Task: estimate the PBEsol result for Ge self-diffusion along the Σ9 (221)[1-10] symmetric tilt grain boundary in diamond-cubic Ge (q = 0 e) (remark: not checked against measurements).
Answer: vacancy formation energy Ev^f (Ge) 2.36 eV and self-interstitial formation energy E_f^SIA of Ge 2.10 eV